[r2SCAN] Pt4Cu3Zn in I4/mmm: Pt-site V_zz = 7.23 ×10²¹ V/m², asymmetry parameter η of the Pt EFG tensor = 0.74
[r²SCAN+rVV10] Ba2IrBiN in P4/mmm: Ir quadrupolar coupling constant C_Q (absolute value) = 1241 MHz, highest NQR transition frequency for Ir = 621 MHz
[r²SCAN+rVV10] K8Au2O3 in C2/m: Au-site V_zz = 2.11 ×10²¹ V/m², asymmetry parameter η of the Au EFG tensor = 0.89, Au quadrupolar coupling constant C_Q (absolute value) = 27.9 MHz, highest NQR transition frequency for Au = 15.7 MHz
[r²SCAN+rVV10 with HSE06 band edges] monoclinic As2S3(010)/hexagonal BaTiSi3O9(0001) heterointerface: VBO (As2S3 − BaTiSi3O9) = 2.73 eV, CBO (As2S3 − BaTiSi3O9) = 0.35 eV
[r2SCAN] non-crystalline As–Te (26 at.% As and 74 at.% Te): DC dielectric constant = 25.246
[r²SCAN + SOC] HfGeTe in P4/nmm, CB electrons (remark: The undoped crystal's own electrons and holes change the coefficient by 10 μV/K or more up to 10²¹ per cm³ at 300 K, up to 10²¹ at 600 K and up to 10²¹ at 900 K, and the second set's often at heavier doping and lower temperature too. Those values, of which some even have their sign reversed, hang on the overlap, and on giving electrons and holes the same relaxation time. r2SCAN can close a real gap. HSE06 gives these bands no gap): thermopower S with 1e+18 carriers/cm³ at 300 K = -3 μV/K, thermopower S with 1e+19 carriers/cm³ at 300 K = -3 μV/K
[G0W0 and the Bethe-Salpeter equation, for the lowest exciton, which may be dark or indirect] Na3VB6O13 in P212121, r²SCAN-relaxed geometry: computed optical bandgap (E_g^opt) = 3.37 eV
[r2SCAN] SrPd3Pt2 in P6/mmm: Pd-site V_zz = -1.53 ×10²¹ V/m², asymmetry parameter η of the Pd EFG tensor = 0.46
[r²SCAN + SOC] TiAu2 in I4/mmm: m_L(Ti) with spins along the c direction = 0.087 μ_B, m_L(Au) with spins along the c direction = 0.002 μ_B, orbital contribution to the Ti magnetic moment with spins oriented along the a axis = 0.008 μ_B
[r²SCAN + SOC] FeZn in Pmma: magnetic anisotropy energy density = 0.26 MJ/m³, MAE = 0.041 meV per magnetic atom
[r2SCAN] Ba2Sr3Ag2 in C2/m: average net Bader charge per Ba atom = 0.75 e, average net Bader charge per Sr atom = 0.76 e, average net Bader charge per Ag atom = -1.90 e
[r²SCAN+rVV10 with HSE06 band edges] Bi2OS2 in P4/nmm, oxygen-on-sulfur antisite, 2c site at fractional coordinates (0.25, 0.25, 0.81), growth optimized for forming this defect: formation energy ΔE_f with the Fermi level at the center of the bandgap = 0.70 eV
[r2SCAN] Zr3CN2 in Immm: single-axis rms displacement u_rms (Zr, 298 K) = 0.052 angstrom, single-axis rms displacement u_rms (C, 298 K) = 0.059 angstrom, single-axis rms displacement u_rms (N, 298 K) = 0.062 angstrom
[r²SCAN and HSE06] BaYbSi4N7 in P63mc: lattice contribution to the permittivity ε_latt = 7.23
[HSE06 + SOC] Li8Pb3 in R-3m, holes: thermopower S with 1e+21 carriers/cm³ at 300 K = 3 μV/K
[r²SCAN + SOC] LaCo2GaN in Cmcm: La orbital magnetic moment (spin quantization axis along [1 −0.24 0]) = -0.006 μ_B, Co orbital magnetic moment (spin quantization axis along [1 −0.24 0]) = 0.075 μ_B
[r²SCAN + SOC] V5CrMn4 in P4/mmm: m_L(Cr) with spins along the c direction = -0.005 μ_B, orbital contribution to the Cr magnetic moment with spins oriented along the a axis = -0.006 μ_B
[r2SCAN] Sr2IrSn8 in P4/mmm, 193Ir Mössbauer effect: ΔE_Q(Ir) = 0.43 mm/s, Ir-site V_zz = 2.80 ×10²¹ V/m², asymmetry parameter η of the Ir EFG tensor = 0.00
[r²SCAN+rVV10] C4H6HgN8S2 in P21/c: Hg-site V_zz = -52.4 ×10²¹ V/m², asymmetry parameter η of the Hg EFG tensor = 0.44, Hg quadrupolar coupling constant C_Q (absolute value) = 490 MHz, highest NQR transition frequency for Hg = 253 MHz
[r²SCAN with HSE06 band edges] Bi6MgO8(SO4)2 in C2, gadolinium atom occupying a bismuth lattice site, 4c site at fractional coordinates (0.02, 0, 0.69), growth optimized for forming this defect (remark: further charges may be stable): E_form at the VBM (q = 0) = 0.33 eV
[r²SCAN + SOC] Ge4As2Te7 in R-3m, holes (remark: The undoped crystal's own electrons and holes change the coefficient by 10 μV/K or more up to 10¹⁸ per cm³ at 300 K, up to 10¹⁹ at 600 K and up to 10²⁰ at 900 K, and the second set's often at heavier doping and lower temperature too. Those values hang on the gap, and on giving electrons and holes the same relaxation time. r2SCAN can close a real gap): thermopower S with 1e+18 carriers/cm³ at 300 K = 77 μV/K, thermopower S with 1e+20 carriers/cm³ at 300 K = 112 μV/K
[r2SCAN] Ba12Pd6Sb in Im-3: Pd quadrupolar coupling constant C_Q (absolute value) = 122 MHz, highest NQR transition frequency for Pd = 35.1 MHz, Sb-site V_zz = 0.48 ×10²¹ V/m², asymmetry parameter η of the Sb EFG tensor = 0.00, Sb quadrupolar coupling constant C_Q (absolute value) = 6.28 MHz, highest NQR transition frequency for Sb = 1.88 MHz
[r2SCAN] non-crystalline Ge–As–Se (36 at.% Ge, 26 at.% As and 38 at.% Se) (remark: a learned potential made the glass): DC dielectric constant = 15.215
[r²SCAN+rVV10] Sr3Ca2P3 in P63/mcm: V/N = 27.2 Å³ per atom
[r²SCAN + SOC] YAl3C3 in P63/mmc, holes (remark: The undoped crystal's own electrons and holes change the coefficient by 10 μV/K or more up to 10¹⁸ per cm³ at 300 K, up to 10¹⁹ at 600 K and up to 10²⁰ at 900 K, and the second set's often at heavier doping and lower temperature too. Those values, of which some even have their sign reversed, hang on the gap, and on giving electrons and holes the same relaxation time. r2SCAN usually makes a gap too narrow. HSE06 gives these bands a gap of 0.60 eV): highest power factor normalised by the relaxation time at 900 K = 29 ×10¹⁰ W/(m K² s)
[r²SCAN+U+rVV10 shifted to the HSE06 gap] Mn(CO3)(O2) in P1: zero-frequency electronic refractive index = 1.82, optical dielectric constant = 3.35, real part of the complex refractive index at 589 nm = 2.08, long-wavelength Δn = 0.479, Δn(589 nm) = 0.828, direct absorption onset at α = 1 μm⁻¹ = 2.33 eV
[r²SCAN with HSE06 band edges] LaV2O6(IO3) in Pbcm, interstitial vanadium, μ_i fixed by the host's decomposition phases (remark: further charges may be stable): E_form at the VBM (q = +5) = -4.51 eV, E_form at the VBM (q = +4) = -3.17 eV, E_form at the VBM (q = +3) = -0.98 eV, E_form at the VBM (q = +2) = 0.85 eV
[r²SCAN+rVV10] Cs6I2Br3 in C2/m: E_f = -1.72 eV atom⁻¹
[r2SCAN] YSc3Fe in Pm-3m: mean spins by Hirshfeld partitioning (Fe) = 0.91 μB
[r²SCAN with HSE06 band edges] Nb2O5 in P1, molybdenum atom occupying a niobium lattice site, 1a site (0.71, 0.47, 0.0), most favorable growth conditions for the defect (remark: further charges may be stable): formation energy ΔE_f with the Fermi level at the center of the bandgap = -0.78 eV
[HSE06 + SOC] SrYAgSe3 in Cmcm: σ_a/τ (undoped, 900 K) = 1.8e-05 ×10¹⁸ per Ω m s, relaxation-time-normalized electrical conductivity of the undoped crystal parallel to the b axis at 900 K = 7.9e-06 ×10¹⁸ per Ω m s, σ_cc/τ at zero doping and T = 900 K = 9.2e-06 ×10¹⁸ per Ω m s
[r²SCAN+U] NaCuPtO4 in C2/m: computed band-gap energy = 0.00 eV